First-principles data

[r2SCAN meta-GGA] Co substituting for Ni at the Σ5 (210)[001] symmetric tilt grain boundary in fluorite NiSi2, substituting for Ni 3.0 Å from the boundary plane, one solute atom per 1.30 nm² (remark: not checked against measurements): segregation energy E_seg (zero: solute substituting in bulk NiSi2, negative: bound) = 0.12 eV
[DFT (PBEsol)] Si-terminated NiSi2(111)/Si-terminated 3C-SiC(111) coincidence interface with P on the Ni site, 1.13 nm² of interface per solute atom, surface cell ratio 9:13, relative rotation 13.9°, residual SiC strain 2.9% / 2.9% (remark: not checked against measurements; an idealized interface, with no sites tried inside the SiC): solute binding energy at the most stable site relative to a substitutional site in bulk NiSi2, negative if bound = -0.83 eV